Relaxed structures from a DFT study of Al on Ge's site next to N on O's site in GeO2 (P42/mnm)

They can include metastable forms, forms that only their symmetry keeps from distorting, and reference structures, such as a clean host or a free molecule. Many lattices were held, and may come from another functional. Learned potentials proposed many of the starting structures, and made any amorphous part.

A supercell with the defect (1 Al, 27 Ge, 1 N and 55 O atoms, charge +4), relaxed in r2SCAN:
84
Lattice="-4.4116 0 8.6103 -8.8233 -4.4116 0 4.4116 -8.8233 -2.8701" pbc="T T T"
Ge -2.182 -10.922 -1.456
O 0.893 -9.666 -1.456
O -3.54 -9.65 -1.446
O -0.835 -7.952 -1.419
Ge -2.201 -6.619 -1.408
Ge 2.027 -6.401 -1.431
O 0.767 -5.16 -1.434
O -3.134 -11.871 -0.074
O 1.416 -7.491 -0.063
O -5.73 -10.22 -0.047
O -1.342 -10.169 -0.014
Ge -4.372 -8.837 -0.005
Ge 0.015 -8.812 -0.014
O -7.477 -7.487 0.015
O -3.046 -7.476 0.022
O -5.873 -5.7 0.019
O -1.363 -5.741 0.025
Al -7.326 -4.62 0.004
Ge -4.297 -4.366 0.011
Ge -0.063 -4.376 0.035
O -2.99 -2.973 -0.005
O -5.262 -12.435 1.415
Ge -6.607 -11.061 1.419
Ge -2.242 -11.023 1.383
O -3.546 -9.679 1.429
O -5.233 -7.986 1.425
O -3.553 -5.253 1.444
O 0.841 -5.271 1.424
O -5.304 -3.559 1.39
O -0.862 -3.489 1.446
O -0.803 -7.981 1.46
Ge -6.598 -6.769 1.505
Ge -2.173 -6.645 1.453
O -7.971 -5.279 1.482
Ge -2.266 -2.233 1.52
O -5.74 -10.18 2.836
O -1.342 -10.185 2.827
Ge 0.092 -8.942 2.816
Ge -4.479 -4.416 2.846
O -1.331 -1.302 2.826
O -7.493 -11.895 2.899
Ge -8.817 -8.84 2.876
Ge -4.377 -8.823 2.87
O -7.471 -7.513 2.915
O -3.027 -7.468 2.907
O -5.772 -5.793 2.872
O -1.335 -5.783 2.907
O -3.088 -3.07 2.891
Ge -8.675 -4.54 2.973
Ge -6.594 -10.937 4.277
O -7.966 -9.669 4.308
O -3.519 -9.661 4.305
O -9.687 -7.981 4.301
O -5.233 -7.962 4.299
Ge -6.579 -6.647 4.346
Ge -2.333 -6.446 4.313
O -3.639 -5.215 4.311
O -5.347 -3.55 4.262
Ge -2.181 -2.224 4.3
O -3.503 -0.873 4.252
O -7.928 -5.318 4.382
O -0.992 -8.152 4.476
N -1.156 -8.668 5.631
O -7.472 -11.75 5.731
O -5.72 -10.125 5.721
Ge -8.791 -8.804 5.732
Ge -4.424 -8.802 5.745
O -10.153 -5.821 5.741
Ge -4.526 -4.336 5.727
O -7.526 -3.073 5.692
O -3.091 -3.097 5.696
O -7.449 -7.481 5.766
O -3.091 -7.413 5.765
O -1.35 -5.787 5.765
O -5.762 -5.749 5.772
Ge -8.87 -4.443 5.771
Ge -11.03 -6.766 7.115
Ge -6.688 -2.233 7.052
O -3.484 -0.912 7.116
O -9.669 -7.987 7.185
O -7.969 -5.256 7.203
O -9.71 -3.573 7.218
O -5.301 -3.466 7.196
O -5.749 -1.095 8.493

A supercell with the defect (1 Al, 27 Ge, 1 N and 55 O atoms, charge +4), relaxed in HSE06:
84
Lattice="-4.4116 0 8.6103 -8.8233 -4.4116 0 4.4116 -8.8233 -2.8701" pbc="T T T"
Ge -2.18 -10.917 -1.457
O 0.896 -9.661 -1.455
O -3.545 -9.651 -1.446
O -0.833 -7.955 -1.418
Ge -2.2 -6.619 -1.406
Ge 2.012 -6.391 -1.434
O 0.759 -5.15 -1.432
O -3.13 -11.87 -0.071
O 1.413 -7.481 -0.063
O -5.741 -10.217 -0.049
O -1.345 -10.169 -0.017
Ge -4.373 -8.837 -0.005
Ge 0.017 -8.809 -0.017
O -7.48 -7.48 0.016
O -3.042 -7.475 0.024
O -5.877 -5.706 0.02
O -1.365 -5.745 0.028
Al -7.32 -4.622 0.005
Ge -4.289 -4.357 0.012
Ge -0.068 -4.373 0.038
O -2.985 -2.965 -0.004
O -5.255 -12.439 1.413
Ge -6.605 -11.061 1.416
Ge -2.243 -11.021 1.38
O -3.549 -9.677 1.428
O -5.233 -7.989 1.426
O 0.834 -5.267 1.426
O -3.556 -5.247 1.443
O -5.298 -3.558 1.389
O -0.865 -3.492 1.448
O -0.798 -7.987 1.461
Ge -6.596 -6.774 1.506
Ge -2.171 -6.647 1.456
O -7.964 -5.27 1.489
Ge -2.269 -2.234 1.527
O -5.743 -10.182 2.834
O -1.341 -10.187 2.825
Ge 0.104 -8.95 2.805
Ge -4.486 -4.417 2.843
O -1.327 -1.307 2.828
O -7.486 -11.895 2.894
Ge -8.817 -8.842 2.877
Ge -4.376 -8.822 2.87
O -7.469 -7.512 2.914
O -3.027 -7.462 2.908
O -5.775 -5.797 2.873
O -1.342 -5.785 2.912
O -3.084 -3.067 2.893
Ge -8.664 -4.545 2.981
O -3.5 -0.874 4.245
Ge -6.592 -10.934 4.274
O -7.967 -9.67 4.309
O -3.519 -9.659 4.302
O -9.681 -7.984 4.302
O -5.233 -7.966 4.297
Ge -6.576 -6.651 4.348
Ge -2.351 -6.436 4.317
O -3.646 -5.204 4.309
O -5.347 -3.549 4.261
Ge -2.176 -2.228 4.3
O -7.926 -5.319 4.386
O -0.995 -8.169 4.494
N -1.153 -8.686 5.623
O -7.453 -11.749 5.729
O -5.719 -10.122 5.72
Ge -8.79 -8.805 5.733
Ge -4.422 -8.798 5.745
O -10.152 -5.824 5.74
Ge -4.533 -4.331 5.726
O -7.523 -3.069 5.691
O -3.089 -3.093 5.698
O -7.446 -7.48 5.768
O -3.103 -7.396 5.764
O -5.763 -5.751 5.773
O -1.362 -5.785 5.764
Ge -8.87 -4.444 5.773
Ge -6.69 -2.232 7.046
Ge -11.029 -6.768 7.115
O -3.474 -0.905 7.107
O -9.668 -7.988 7.185
O -7.969 -5.251 7.205
O -9.702 -3.573 7.217
O -5.306 -3.468 7.194
O -5.744 -1.099 8.49

A supercell with the defect (1 Al, 27 Ge, 1 N and 55 O atoms, charge +4), relaxed in PBEsol:
84
Lattice="-4.4116 0 8.6103 -8.8233 -4.4116 0 4.4116 -8.8233 -2.8701" pbc="T T T"
Ge -2.187 -10.913 -1.457
O 0.889 -9.667 -1.455
O -3.54 -9.641 -1.445
O -0.832 -7.95 -1.418
Ge -2.201 -6.621 -1.409
Ge 2.034 -6.405 -1.431
O 0.766 -5.165 -1.437
O -3.139 -11.866 -0.079
O 1.423 -7.497 -0.064
O -1.338 -1.096 -0.109
O -5.727 -10.223 -0.045
O -1.342 -10.172 -0.013
Ge -4.375 -8.835 -0.004
Ge 0.016 -8.812 -0.011
O -7.477 -7.496 0.014
O -3.046 -7.475 0.023
O -5.856 -5.723 0.017
O -1.366 -5.741 0.025
Al -7.279 -4.596 0.004
Ge -4.287 -4.372 0.01
Ge -0.063 -4.381 0.033
O -2.991 -2.974 -0.006
O -5.262 -12.436 1.412
Ge -6.607 -11.065 1.419
Ge -2.247 -11.026 1.383
O -3.547 -9.68 1.429
O -5.231 -7.986 1.429
O -3.55 -5.254 1.447
O 0.839 -5.276 1.424
O -5.328 -3.577 1.377
O -0.86 -3.488 1.444
O -0.797 -7.98 1.463
Ge -6.603 -6.772 1.501
Ge -2.168 -6.65 1.454
O -7.972 -5.279 1.466
Ge -2.263 -2.229 1.515
O -5.738 -10.183 2.837
O -1.343 -10.187 2.827
Ge 0.094 -8.946 2.826
Ge -4.484 -4.419 2.842
O -1.332 -1.298 2.824
O -7.493 -11.894 2.902
Ge -4.375 -8.823 2.872
O -7.473 -7.512 2.915
O -3.017 -7.474 2.909
O -5.776 -5.795 2.87
O -1.331 -5.785 2.906
Ge 0.004 -4.426 2.872
O -3.092 -3.068 2.885
Ge -8.671 -4.541 2.962
Ge -6.6 -10.929 4.277
O -7.968 -9.661 4.305
O -3.518 -9.661 4.308
O -9.692 -7.982 4.298
O -5.228 -7.959 4.299
Ge -6.579 -6.645 4.344
Ge -2.328 -6.446 4.313
O -3.642 -5.219 4.31
O -5.351 -3.553 4.259
Ge -2.184 -2.224 4.296
O -3.504 -0.873 4.255
O -7.93 -5.317 4.379
O -0.981 -8.15 4.483
N -1.158 -8.663 5.641
O -7.502 -11.724 5.731
O -5.718 -10.126 5.72
Ge -8.794 -8.799 5.732
Ge -4.423 -8.802 5.747
O -10.155 -5.826 5.739
Ge -4.528 -4.337 5.725
O -7.532 -3.073 5.694
O -3.094 -3.099 5.692
O -7.448 -7.48 5.764
O -3.08 -7.423 5.765
O -5.762 -5.75 5.772
O -1.344 -5.79 5.765
Ge -8.879 -4.446 5.768
Ge -11.038 -6.769 7.116
Ge -6.686 -2.234 7.052
O -3.484 -0.913 7.129
O -9.671 -7.987 7.184
O -7.968 -5.255 7.197
O -9.734 -3.591 7.229
O -5.297 -3.466 7.197

A supercell with the defect (1 Al, 27 Ge, 1 N and 55 O atoms, charge +4), relaxed in RPBE:
84
Lattice="-4.4116 0 8.6103 -8.8233 -4.4116 0 4.4116 -8.8233 -2.8701" pbc="T T T"
Ge -2.194 -10.912 -1.459
O 0.892 -9.668 -1.457
O -3.53 -9.629 -1.444
O -0.841 -7.954 -1.416
Ge -2.202 -6.624 -1.41
Ge 2.045 -6.417 -1.431
O 0.778 -5.17 -1.438
O -3.159 -11.857 -0.084
O 1.427 -7.509 -0.067
O -1.315 -1.102 -0.094
O -5.709 -10.239 -0.047
O -1.332 -10.182 -0.014
Ge -4.379 -8.835 -0.003
Ge 0.015 -8.815 -0.009
O -7.484 -7.499 0.014
O -3.058 -7.47 0.024
O -5.832 -5.742 0.016
O -1.362 -5.744 0.024
Al -7.226 -4.579 0.001
Ge -4.28 -4.383 0.009
Ge -0.06 -4.387 0.031
O -3.001 -2.975 -0.008
O -5.272 -12.441 1.409
Ge -6.607 -11.069 1.419
Ge -2.25 -11.028 1.383
O -3.538 -9.675 1.43
O -5.242 -7.994 1.431
O -7.962 -5.273 1.446
O 0.848 -5.28 1.421
O -5.352 -3.594 1.368
O -0.865 -3.492 1.442
O -0.802 -7.984 1.465
Ge -6.611 -6.771 1.499
Ge -2.167 -6.656 1.455
O -3.54 -5.254 1.451
Ge -2.262 -2.228 1.511
O -5.729 -10.193 2.84
O -1.337 -10.188 2.831
Ge 0.096 -8.946 2.838
Ge -4.486 -4.422 2.841
O -1.33 -1.292 2.816
O -7.506 -11.891 2.905
Ge -4.376 -8.826 2.874
O -7.486 -7.507 2.913
O -3.019 -7.48 2.911
O -5.77 -5.8 2.868
O -1.319 -5.796 2.907
Ge -8.672 -4.538 2.946
Ge 0.002 -4.428 2.869
O -3.105 -3.064 2.88
Ge -6.608 -10.928 4.279
O -7.962 -9.653 4.304
O -3.511 -9.661 4.312
O -9.706 -7.988 4.294
O -5.238 -7.964 4.299
Ge -6.582 -6.644 4.342
Ge -2.321 -6.454 4.315
O -3.632 -5.219 4.308
O -5.363 -3.561 4.258
Ge -2.186 -2.223 4.293
O -3.498 -0.871 4.259
O -7.926 -5.31 4.37
O -0.973 -8.146 4.498
O -7.535 -11.719 5.733
O -5.712 -10.136 5.719
Ge -8.799 -8.798 5.731
Ge -4.424 -8.803 5.748
N -1.149 -8.662 5.663
O -10.149 -5.832 5.737
Ge -4.526 -4.343 5.725
O -7.545 -3.07 5.696
O -3.106 -3.095 5.689
O -7.46 -7.475 5.762
O -3.087 -7.422 5.766
O -5.756 -5.755 5.771
O -1.326 -5.804 5.766
Ge -8.885 -4.447 5.763
Ge -11.045 -6.772 7.116
Ge -6.686 -2.235 7.054
O -3.474 -0.908 7.145
O -9.683 -7.994 7.183
O -7.96 -5.253 7.19
O -9.76 -3.608 7.236
O -5.3 -3.47 7.198
